* model SiOCH: methylated a-SiO$_{2}$, 2.8 Si-CH$_{3}$ nm⁻², 1.4 OH nm⁻², reaction O-H* + Ta(NtBu)(NMe2)3 → O-Ta(NtBu)(NMe2)2* + HNMe2 (Ta(NtBu)(NMe2)3 = (tert-butylimido)tris(dimethylamido)tantalum) at a full inhibitor layer of (dimethylamino)trimethylsilane (bound by SiMe3(NMe2) + H* → SiC3H9* + C2H7N; 0.7 per nm²), 1.45 nm² surface unit cell: r2SCAN+rVV10 (remark: one patch of a glass that a learned potential made; the slab may have a lower form) Bader charge on the reacting O atom in the transition state -1.55 e, Bader charge on the reacting H atom in the transition state 0.57 e, Bader charge on the reacting Ta atom in the transition state 2.50 e, Bader charge on the reacting N atom in the transition state -1.24 e